Calculated properties

According to r2SCAN, FrPtTl in C2/m has a N(EF) including spin-orbit coupling of 0.50 per eV per atom.